Formula  Symmetry  Functional  Result
La2PdGa12  P4/nbm  r2SCAN  unscreened plasma energy of free electrons 3.81 eV; least unscreened plasma energy over polarisations 2.22 eV; lowest plasmon 13.87 eV; sunlight absorbed by an opaque piece 37 %; daylight through a 10 nm film 16 %; width of hyperbolic range 0.00 eV
InHfAu2  P4/mmm  r2SCAN  unscreened plasma energy of free electrons 5.67 eV; least unscreened plasma energy over polarisations 4.90 eV; lowest plasmon 12.14 eV; plasmonic quality −ε1/ε2 at 633 nm 0.29; sunlight absorbed by an opaque piece 36 %; daylight through a 10 nm film 25 %